Relaxed structures from a DFT study of the gas-phase oxidative addition PtCl2(CO) + SiHCl3 → PtH(SiCl3)Cl2(CO)

They can include metastable forms and fragments. Learned potentials proposed many of the starting structures.

A free molecule (1 C, 5 Cl, 1 H, 1 O, 1 Pt and 1 Si atoms, singlet), relaxed in ωB97X-D3(BJ):
10
pbc="F F F"
Pt 0.74 -0.618 -0.387
C -0.446 -0.639 -1.894
O -1.116 -0.652 -2.799
Cl 2.452 -0.426 -1.921
Cl 2.192 -0.597 1.36
Cl -2.429 0.849 0.197
Si -0.572 0.684 1.022
Cl -0.805 0.151 2.949
Cl 0.324 2.486 0.89
H -0.339 -1.238 0.582

The reactants' complex (1 C, 5 Cl, 1 H, 1 O, 1 Pt and 1 Si atoms, singlet), relaxed in ωB97X-D3(BJ):
10
pbc="F F F"
Pt 0.758 1.153 -0.16
C 1.371 2.207 -1.538
O 1.75 2.854 -2.384
Cl -1.319 0.96 -1.132
Cl 2.783 1.303 0.887
Cl -0.214 -2.418 -0.801
Si -1.218 -1.664 0.765
H -2.535 -1.122 0.46
Cl -1.377 -3.061 2.221
Cl 0.001 -0.212 1.681

The products' complex (1 C, 5 Cl, 1 H, 1 O, 1 Pt and 1 Si atoms, singlet), relaxed in ωB97X-D3(BJ):
10
pbc="F F F"
Pt 0.6 -0.636 -0.592
C -1.147 -1.82 -0.766
O -2.106 -2.401 -0.831
Cl 1.141 -1.722 1.352
Cl 0.261 0.204 -2.685
Cl 1.353 1.601 2.158
Si 0.027 1.138 0.717
H 1.876 0.241 -0.484
Cl -0.256 2.78 -0.416
Cl -1.749 0.613 1.547
